* orthorhombic Ge1 Ni2 Sc3 Si2 (space group Cmcm): DFT-PBE lattice parameter a 3.988 Å, lattice parameter b 9.756 Å, lattice parameter c 13.17 Å
* tetragonal Ag1 In1 O6 Si2 (space group I-42m): DFT-r2SCAN lattice parameter a 5.027 Å, lattice parameter c 7.258 Å, mass density 6.787 g/cm^3, mean NN distance 1.913 Å
* monoclinic Cd1 Mg1 O4 Pb2 (space group Pm): DFT-PBE lattice parameter a 5.388 Å, lattice parameter b 3.564 Å, lattice parameter c 8.309 Å, mass density 6.490 g/cm^3, mean NN distance 2.104 Å, lattice parameter β (conventional cell) 99.50 °
* orthorhombic Al2 Ni1 Ti1 (space group Pmc21): DFT-PBEsol lattice parameter a 4.315 Å, lattice parameter b 5.444 Å, lattice parameter c 4.791 Å, mass density 4.737 g/cm^3, mean NN distance 2.621 Å, minimum first-shell distance around Al 2.587 Å
* tetragonal Hf1 O6 Sn1 Sr2 (space group P4/mmm): DFT (LDA) lattice parameter a 5.709 Å, lattice parameter c 4.061 Å, mass density 7.131 g/cm^3, mean NN distance 2.187 Å, minimum first-shell distance around O 2.015 Å, longest center-to-vertex distance in the O coordination polyhedron 2.031 Å
* cubic F12 Mn3 Rb4 Zn1 (space group Im-3m): PBE+U lattice parameter a 8.560 Å
* CdMnSeTe (space group R3m): DFT-PBEsol (remark: not the ground state) lattice parameter a 4.361 Å, lattice parameter c 21.13 Å, mass density 5.353 g/cm^3, mean NN distance 2.622 Å
* NaBaCoF6 (space group Cc): PBE+U lattice parameter a 5.686 Å, lattice parameter b 9.743 Å, lattice parameter c 10.82 Å, lattice parameter β (conventional cell) 90.20 °